First-principles data

Task: estimate the HSE06 result for TlHgPS4 (P21/m).
Answer: calculated Eg^dir 2.11 eV, bandgap calculated with spin–orbit coupling (SOC) 1.94 eV and calculated min. direct gap (incl. SOC) 2.07 eV

Q: What does r2SCAN give for Ag2GeS3 (P21/c)?
A: The elastic constant C46 is 2.1 GPa.

Task: estimate the r2SCAN result for Co5Zn3 (Cmmm).
Answer: unscreened Drude ħω_p 5.44 eV, lowest unscreened intraband plasma energy over electric-field directions 4.95 eV, lowest-energy plasmon 14.63 eV, plasmonic quality factor −ε1/ε2 at 633 nm 0.50, solar-weighted absorptance of an optically thick sample 32 % and VLT (10 nm film) 25 %

Q: What does r²SCAN+U give for Mn2O7Sr3 (I4/mmm)?
A: The elastic constant C11 is 293 GPa, the elastic constant C12 is 87.1 GPa, the elastic constant C13 is 84.9 GPa, the elastic constant C33 is 271 GPa, the elastic constant C44 is 84.6 GPa and the elastic constant C66 is 115 GPa.